Calculated properties

Task: estimate the RPBE result for N diffusion along the coincidence interface of Ir(111) with N-terminated wurtzite AlN(000-1) (matched at 4:3 surface cells, rotated by 30°, AlN strained by 1% and 1%) (remark: the same calculation in r2SCAN missed its lab check; an idealized interface).
Answer: E(substitutional N) − E(most stable N state there) 1.27 eV and energy of the N interstitial relative to the lowest-energy N configuration there 0.00 eV

Task: estimate the DFT-PBEsol result for N diffusion along the Σ9 (221)[1-10] symmetric tilt grain boundary in fcc Ir (remark: the same calculation in r2SCAN missed its lab check).
Answer: E(substitutional N) − E(most stable N state there) 0.50 eV and energy of the N interstitial relative to the lowest-energy N configuration there 0.00 eV